First-principles data

According to HSE, a Sc$_{2}$Ge$_{2}$Se$_{5}$(0 1 0) slab (space group Cm) (5.5 Å slab) has an ionization energy of 5.5 eV.

According to GGA-PBEsol, a Sc$_{2}$PAs(11$\bar{2}$0) slab (space group R$\bar{3}$m) (3.8 Å slab) has an ionization energy of 4.6 eV.

At the SG4 level, a Mg$_{2}$HgZnTe$_{4}$(11$\bar{2}$0) slab (space group P3m1) (9.0 Å slab) shows an ionization energy of 5.4 eV.

According to GAM, a (010) film of MgCdZnTe3 (about 9 Å thick (on the ordered crystal's own axes), with S for the outermost Te) has an ionization energy of 5.5 eV.

According to rVV10, a nanosheet of In$_{2}$HfSe$_{3}$ (space group P2$_{1}$/m) (1 ML) has an ionization energy of 4.3 eV.

At the r²SCAN level, a BSi$_{2}$As(1 1 0) slab (space group I$\bar{4}$2d) (3.6 Å slab) shows an ionization energy of 4.9 eV.

At the HSE12s level, a (100)-oriented slab of Ba$_{2}$MgAsSb (slab thickness of about 10 Å, indexed in the ordered cell, Ba atoms nearest the surface replaced with Sr) shows an ionization energy of 3.9 eV.

At the GGA-PBEsol level, the (100) surface of GaAlNAs (space group Pmn21) (6.9 Å film) shows an ionization energy of 5.2 eV.

According to LDA, a CaCO$_{3}$-IIIb(0 1 0) slab (12.1 Å slab) has an ionization energy of 6.6 eV.

According to GGA-PBEsol, the (001) surface of Sr2Pb (space group Pnma) (10.1 Å film) has an ionization energy of 2.7 eV.

According to HISS, the (010) surface of HgZnSe2 (space group Cm) (10.3 Å film) has an ionization energy of 6.3 eV.

At the r²SCAN level, a nanosheet of HfSHBr (remark: doubtful) shows an ionization energy of 6.9 eV.

At the r2SCAN+SOC level, a RbAuS$_{2}$(1 0 1) slab (space group P4/mbm) (14.5 Å slab) shows an ionization energy of 4.5 eV.

According to r2SCAN+D4, a NiAs-type AlP(11$\bar{2}$0) slab (space group P6$_{3}$/mmc) (7.2 Å slab) has an ionization energy of 6.0 eV.

At the HSE06+D3 level, a nanosheet of SbS$_{2}$ (space group C2/m) (1 ML) shows an ionization energy of 5.2 eV.

At the HSE06+D3 level, a nanosheet of HfPt$_{2}$S$_{2}$Se$_{4}$ (space group C2/m) (N = 2 layers) shows an ionization energy of 6.0 eV.